## TiHf4C5 (I4/m, tetragonal)
HSE06 results
N(E) within ~0.2 eV of EF: 0.095 states/eV per atom

## Ag8Sb (I4/mmm)
HSEsol results
N(E) within ~0.2 eV of EF: 0.230 states/eV per atom

## GaVO3 (Cmcm, orthorhombic)
PBEsol results
remark: not the ground state
N(E) within ~0.2 eV of EF: 0.297 states/eV per atom
spin polarization around the Fermi energy: 99.16 %
maximum atom-resolved spin moment: 1.644 μB

## Np (neptunium) (Pnma, orthorhombic), (001)-oriented surface, 8.3 Å thin film
HSE06 results
N(E) within ~0.2 eV of EF: 1.286 states/eV per atom

## AlPt2Y (P6_3/mmc, hexagonal), (10-10)-oriented surface, 11.2 Å thin film
GAM results
N(E) within ~0.2 eV of EF: 0.550 states/eV per atom

## Nb2W3Mo4 (P-3m1)
vdW-DF3-opt2 results
N(E) within ~0.2 eV of EF: 0.506 states/eV per atom

## bcc chromium, (311)-oriented surface, 6.4 Å thin film
r²SCAN+rVV10 results
N(E) within ~0.2 eV of EF: 1.007 states/eV per atom

## Ga3Pt2Mg4 (C2/m, monoclinic), (001)-oriented surface, 10.9 Å thin film
LDA results
remark: doubtful
N(E) within ~0.2 eV of EF: 0.400 states/eV per atom

## FeV3Hf2 (P6_3/mmc, hexagonal), (10-10)-oriented surface, 13.3 Å thin film
r²SCAN results
N(E) within ~0.2 eV of EF: 0.889 states/eV per atom

## ZnNiPtTi (I-4m2, tetragonal), (100)-oriented surface, 7.6 Å thin film
LDA results
N(E) within ~0.2 eV of EF: 0.795 states/eV per atom

## RhLa3Se2 (I4/mmm, tetragonal), (110)-oriented surface, 12.1 Å thin film
HSEsol results
N(E) within ~0.2 eV of EF: 0.438 states/eV per atom

## ZrScN2 (P4/mmm, tetragonal), (110)-oriented surface, 11.3 Å thin film
r²SCAN results
N(E) within ~0.2 eV of EF: 0.276 states/eV per atom

## CaMgAuIn (C2/m)
r²SCAN+SOC results
N(E) within ~0.2 eV of EF: 0.398 states/eV per atom

## Pd2BaSb2, slab model of the (100) surface, with a thickness of about 7 Å
PBEsol results
N(E) within ~0.2 eV of EF: 0.703 states/eV per atom

## ScYSb (P4/nmm, tetragonal), (100)-oriented surface, 6.4 Å thin film
HSE03 results
N(E) within ~0.2 eV of EF: 1.041 states/eV per atom

## CuTi5 (Cmmm, orthorhombic), (100)-oriented surface, 6.0 Å thin film
r²SCAN results
N(E) within ~0.2 eV of EF: 1.524 states/eV per atom

## Cu5Sb (C2/m, monoclinic)
HSE06 results
N(E) within ~0.2 eV of EF: 0.192 states/eV per atom

## Nb6Mo5Pt (Immm), (001) surface, 6.8 Å film
HSE12 results
N(E) within ~0.2 eV of EF: 0.615 states/eV per atom

## SnIn2Au2Pd3 (R3m, rhombohedral), (11-20)-oriented surface, 4.4 Å thin film
r²SCAN results
remark: doubtful
N(E) within ~0.2 eV of EF: 0.551 states/eV per atom

## VTiC (I4_1md, tetragonal), (110)-oriented surface, 6.4 Å thin film
PBEsol results
N(E) within ~0.2 eV of EF: 0.885 states/eV per atom

## La5As4S (I4/mmm, tetragonal), (110)-oriented surface, 6.1 Å thin film
HSE06 results
N(E) within ~0.2 eV of EF: 0.261 states/eV per atom

## AlCu5AgPt (R3m, rhombohedral), (11-20)-oriented surface, 8.3 Å thin film
HSE06 results
N(E) within ~0.2 eV of EF: 0.304 states/eV per atom

## Ga2In2Ba (I4/mmm, tetragonal)
MS-B86bl results
N(E) within ~0.2 eV of EF: 0.244 states/eV per atom

## Ga2CuPdCa (I-4m2, tetragonal), (100)-oriented surface, 8.5 Å thin film
r²SCAN+SOC results
remark: doubtful
N(E) within ~0.2 eV of EF: 0.432 states/eV per atom